Relaxed structures from a DFT study of N on O's site next to interstitial H in LaAlO3 (R-3c)

They can include metastable forms and reference structures, such as a clean host or a free molecule. Learned potentials proposed many of the starting structures, and made any amorphous part.

A periodic cell (Al32HLa32NO95, charge -2), relaxed in r2SCAN:
161
Lattice="0 0 -13.1111 0 -12.3986 4.3704 -10.7375 6.1993 4.3704" pbc="T T T"
La -0.013 -3.064 -12.014
O -1.159 -0.76 -11.764
Al -2.677 -1.555 -10.899
O -0.188 -4.657 -9.821
O -2.852 -0.019 -9.787
La -0.002 -0.004 -9.814
O -1.379 -2.272 -9.698
Al -0.004 -3.114 -8.73
Al -8.061 1.55 -8.729
Al -2.68 1.543 -8.733
Al -10.735 6.196 -8.74
O -1.345 -8.627 -7.719
O -4.038 -4.004 -7.709
O -6.726 0.649 -7.716
O -1.349 0.659 -7.699
O -9.336 5.313 -7.75
O -4.045 -8.405 -7.585
O -2.494 -6.205 -7.645
O -6.732 -3.75 -7.586
O -5.181 -1.555 -7.64
La -2.683 -1.557 -7.646
La -8.045 -1.545 -7.648
O -9.404 0.899 -7.562
O -4.038 0.895 -7.572
O -7.853 3.089 -7.632
La -5.363 3.093 -7.646
O -1.328 -3.787 -7.549
Al -2.679 -4.659 -6.552
Al -10.736 0.012 -6.553
Al -8.049 4.644 -6.552
Al -5.37 0.001 -6.548
O -1.328 -10.189 -5.518
O -5.553 -7.754 -5.463
La -2.686 -7.766 -5.472
O -0.205 -7.753 -5.462
O -4.007 -5.55 -5.531
O -8.248 -3.095 -5.487
La -5.371 -3.1 -5.455
O -2.856 -3.099 -5.485
La -0.014 -3.102 -5.451
O -6.704 -0.891 -5.533
O -1.33 -0.886 -5.52
La -8.053 1.547 -5.459
O -5.567 1.562 -5.48
La -2.692 1.55 -5.453
O -9.41 3.76 -5.545
O -4.029 -9.967 -5.381
O -6.678 -5.306 -5.406
O -1.341 -5.315 -5.379
O -4.011 -0.652 -5.4
O -9.378 -0.647 -5.389
Al -5.362 -6.204 -4.371
Al -0.003 -6.203 -4.369
Al -8.054 -1.559 -4.373
Al -2.688 -1.552 -4.383
Al -5.37 3.095 -4.371
O -4.024 -7.092 -3.354
O -6.745 -2.493 -3.394
O -1.359 -2.443 -3.351
O -9.39 2.207 -3.36
O -4.026 2.232 -3.38
O -2.494 -9.3 -3.281
O -10.547 -4.657 -3.281
La -8.058 -4.669 -3.287
O -5.185 -4.666 -3.289
La -2.694 -4.657 -3.281
O -4.05 -2.266 -3.289
La -10.729 -0.011 -3.271
O -7.861 -0.011 -3.263
O -2.524 0 -3.27
O -10.546 4.643 -3.264
O -6.694 -6.872 -3.195
O -1.359 -6.851 -3.213
O -9.41 -2.216 -3.217
La -5.361 -0.028 -3.217
O -6.717 2.439 -3.195
Al -2.678 -7.752 -2.191
Al -10.735 -3.105 -2.187
Al -5.4 -3.105 -2.186
Al -0.013 -3.086 -2.173
Al -8.063 1.554 -2.176
O -4.021 -8.637 -1.178
O -6.728 -4.055 -1.194
O -1.343 -3.994 -1.161
O -9.412 0.671 -1.167
O -4.1 0.798 -1.203
O -0.188 -10.844 -1.098
O -1.31 -8.395 -1.054
O -8.249 -6.224 -1.075
La -5.369 -6.193 -1.092
O -2.855 -6.224 -1.08
La -0.014 -6.191 -1.094
N -5.55 -1.556 -1.092
La -2.806 -1.624 -1.142
La -7.994 -1.55 -1.09
O -0.199 -1.535 -1.08
O -8.273 3.119 -1.098
La -5.362 3.08 -1.09
O -6.714 -8.417 -1.007
O -4.035 -3.862 -1.045
O -9.392 -3.773 -1.023
O -6.756 0.939 -0.982
Al -0.004 -9.297 -0.012
Al -8.055 -4.658 -0.004
Al -2.689 -4.666 0.006
Al -5.386 -0.006 -0.002
H -2.483 -0.049 -0.038
O -6.723 -5.543 1.026
O -1.349 -5.528 1.027
La -5.361 -3.053 1.049
O -9.428 -0.891 1.038
O -6.732 3.765 1.024
La -0.012 -12.386 1.125
O -1.393 -9.922 1.091
La -8.045 -7.75 1.101
La -2.684 -7.752 1.09
O -5.181 -7.745 1.088
La -10.728 -3.099 1.084
O -7.861 -3.091 1.08
O -2.525 -3.095 1.093
La -2.695 1.527 1.08
O -10.554 1.558 1.101
La -8.048 1.553 1.098
O -5.217 1.562 1.104
O -9.397 -5.303 1.178
O -4.03 -5.317 1.176
O -4.105 -0.877 1.159
O -6.768 -0.61 1.203
O -9.415 4.007 1.174
Al -2.678 -10.827 2.175
Al -10.735 -6.196 2.199
Al -5.369 -6.195 2.187
Al -8.062 -1.542 2.191
Al -5.377 3.095 2.185
O -1.151 -11.376 3.203
O -2.852 -9.264 3.249
O -6.707 -7.095 3.201
O -1.33 -7.074 3.205
O -9.372 -2.455 3.212
O -4.012 -2.462 3.238
O -6.715 2.21 3.216
La -0.002 -9.283 3.273
O -5.567 -4.665 3.299
La -8.053 -4.649 3.277
La -2.692 -4.642 3.278
O -6.7 -2.202 3.348
O -8.273 -0.001 3.302
La -5.363 -0.005 3.265
La -8.059 4.651 3.281
O -4.02 -6.855 3.354
O -9.384 -6.845 3.352
O -9.397 2.454 3.364
Al -8.061 -7.742 4.37
Al -2.68 -7.747 4.366
Al -5.37 -3.104 4.369
O -9.426 -4.002 5.4
O -7.854 -6.191 5.451
La -5.363 -6.203 5.459
O -10.547 -1.54 5.455
Al -8.05 -4.651 6.553
O -9.323 -5.568 7.593
